First-principles data

rhombohedral MnO8Rb2Sn3 [No. 160] by HSE06 => formation energy -1.7 eV atom⁻¹
tetragonal BiNi2Sc5 [No. 140], ISPIN = 1 by r²SCAN => formation energy -0.5 eV atom⁻¹
monoclinic AsSe2 [No. 5] by r²SCAN => formation energy -0.1 eV atom⁻¹
orthorhombic B2C6Ca [No. 42] by r²SCAN => formation energy -0.2 eV atom⁻¹
orthorhombic Ge2La3Ni2 [No. 71] by r²SCAN => formation energy -0.7 eV atom⁻¹
monoclinic CsF13Lu4 [No. 8] by r2SCAN0 => formation energy -4.3 eV atom⁻¹
Ag2SiS3 [P21/c] by r²SCAN => formation energy -0.5 eV atom⁻¹
YS2 [P21/c] by r²SCAN => formation energy -2.0 eV atom⁻¹
tetragonal Li4O5W [No. 79] by r²SCAN => formation energy -2.4 eV atom⁻¹
orthorhombic ordered Cs0.75Na0.25Pb [No. 63] by r²SCAN => formation energy -0.4 eV atom⁻¹
Hf3TlC2 [P63/mmc] by r²SCAN => formation energy -0.9 eV atom⁻¹
CaY2Se2S2 [P2/m] by r²SCAN => formation energy -2.3 eV atom⁻¹
tetragonal N5Ta4 [No. 87] by r²SCAN => formation energy -1.3 eV atom⁻¹
tetragonal ordered Mg0.5Zn0.5S [No. 115] by r²SCAN => formation energy -1.3 eV atom⁻¹
orthorhombic GdNiO3 [No. 62] by r²SCAN => formation energy -2.5 eV atom⁻¹
galena (PbS) [Fm-3m] by r²SCAN => formation energy -0.7 eV atom⁻¹; vs lab value: formation enthalpy -100.42 kJ/mol (298.15 K)
orthorhombic Co2MgNi2Y [No. 44] by r²SCAN => formation energy -0.2 eV atom⁻¹
double perovskite CoO6Sr2Te by r2SCAN+U => formation energy -2.2 eV atom⁻¹
CaNiC2 [Amm2] by r²SCAN => formation energy -0.3 eV atom⁻¹
monoclinic CoIn2La6 [No. 12] by r²SCAN => formation energy -0.4 eV atom⁻¹
Pr3Co3Ga [Cmcm] by PBEsol => formation energy -0.2 eV atom⁻¹
MgSnO3 [R3c] by PBEsol => formation energy -2.2 eV atom⁻¹
rhombohedral O9Sc4Sr3 [No. 146] by HSE06 => formation energy -3.4 eV atom⁻¹
orthorhombic CaLu2O4 [No. 62] by r²SCAN => formation energy -3.6 eV atom⁻¹